Simulation summary

| Formula | System | Functional | Remark | Fe 4s AO contribution to the ionized MO (vertical ionization) [%] | F 2p AO contribution to the ionized MO (vertical ionization) [%] | Hole-orbital weight outside the occupied free-atom shells (vertical ionization) [%] | √⟨r²⟩ of the orbital emptied upon vertical ionization [Å] |
|---|---|---|---|---|---|---|---|
| gaseous FeF | name: iron monofluoride | ωB97M-V//ωB97X-D3(BJ) | a ground state's spin is unsure | 78 | 5 | 13 | 1.6 |